Computed values

Q: What does HSE06-D3(BJ)//r2SCAN+rVV10 with a ωB97M-V cluster correction give for the etch step (*O)2(*SiF)SiF + HF(g) → (*O)(*SiF)SiF2 + *OH (HF breaking the Si-O back bond; O inserted in two of its back bonds) on (100) silicon with a 2×1 dimer reconstruction and every dimer atom singly F-terminated (1.18 nm² cell) (remark: not checked against measurements)?
A: The E_ads = E(surface + reactant) − E(surface) − E(reactant) is -0.26 eV and the reaction energy from separated reactants to product is -0.46 eV.